DFT results

r²SCAN run on Pt3FeV2 (space group Cmmm, orthorhombic), (001) slab, outermost layer V2Fe, subsurface 3 Pt finished: electron work function = 4.58 eV
r2SCAN with HSE06 band edges run on Ba4B2ON4 (space group Cmce, orthorhombic), Be_B (remark: further charges may be stable) finished: spectral width of the emission at room temperature (e⁻ capture, initial q = 0) = 0.44 eV